According to HSE06@PBE, rhombohedral perovskite KNbO3 (pressurized to 2 GPa) has a computed band-gap energy of 3.91 eV. According to GW (G0W0 from PBE), Ca2SbH (P-6m2) (pressurized to 6 GPa) has a computed band-gap energy of 2.58 eV. At the DFT-PBEsol level, Sr2OCl2 (Cmmm) (pressurized to 6 GPa) shows a computed band-gap energy of 3.10 eV. According to HSE06@PBE, AlCl3 (C2/m) has a computed band-gap energy of 6.60 eV. According to DFT (LDA), ordered W0.5Mo0.5O3 (Pm) has a computed band-gap energy of 1.29 eV. At the DFT-HSE06 level, ordered Sc1.5Ga0.5YN3 (R3) (constrained to the Sc3In2GaN6 lattice) shows a computed band-gap energy of 4.12 eV. According to rSCAN, InGaAl2N4 (P-42m) has a computed band-gap energy of 2.27 eV. At the DFT-PBEsol level, a 2D sheet of GeSe2 (both in-plane lattice constants changed by +1.6%) shows a computed band-gap energy of 0.00 eV.